Computed values

Formula; Space group; System; Method; Remark; Formation energy [eV atom⁻¹]
Bi2Sb2Se3Te3; R-3m; 20% unlike-species pairs, R-3m ordering; vdW-DF-C09; doubtful: it includes the strain energy of another functional's geometry; -0.3
Al3Ni2Mn; P4/mmm; -; DFT-LDA; doubtful: it includes the strain energy of another functional's geometry; -0.5
Ba2SO; Cc; -; TM; doubtful: it includes the strain energy of another functional's geometry; -2.3
La6GeAs2; Amm2; -; DFT-LDA; doubtful: it includes the strain energy of another functional's geometry; -0.9
Au2Ge3; P63/mmc; -; PET-OMAD-S (machine-learned potential); -; 0.0
Co2Cr; Cmcm; -; r2SCAN-L; doubtful: it includes the strain energy of another functional's geometry; 0.1
Ag4Cu; Immm; -; GGA-PBEsol; -; 0.1
Ni2Pt3; P-1; FM state; DFT-LDA; doubtful: it includes the strain energy of another functional's geometry; 0.0
ZnLi7; Fm-3m; -; SevenNet-0 (machine-learned potential); -; 0.0
MnCa2O3Br; P4/nmm; -; r²SCAN; "not the ground state; doubtful: it includes the strain energy of another functional's geometry"; -2.7
zirconium digermanide (ZrGe2); P6222; -; r²SCAN; -; -0.5
GaAlN2; P-3m1; -; RPA@r2SCAN; -; -0.8
BiMgSeS; R3m; -; HSE; doubtful: it includes the strain energy of another functional's geometry; -0.6
SnIn3Ag8; R3m; -; r²SCAN; -; 0.1
CoMnTi2Sb2; R3m; -; SevenNet-0 (machine-learned potential); -; -0.5
GaZnAg2Y4; R-3m; -; r²SCAN; -; -0.4
Sn5S2SeTe2; R-3m; -; GGA-PBEsol; doubtful: it includes the strain energy of another functional's geometry; -0.4
Ga4CoSc5; P4/mmm; -; DFT-LDA; doubtful: it includes the strain energy of another functional's geometry; -0.6
Ca3BaO4; Cmmm; -; HSE; -; -2.8
CuSrSb; P4/nmm; -; DFT-LDA; -; -0.7
TiCaF5; C2/c; -; r²SCAN; -; -3.9
Mn3GeN2; P63/mmc; -; GGA-PBEsol; -; -0.3
In3Rh4Mg; Cmmm; -; vdW-DF2; doubtful: it includes the strain energy of another functional's geometry; -0.3
Ga4Co2Sc; R-3m; -; rVV10; doubtful: it includes the strain energy of another functional's geometry; -0.3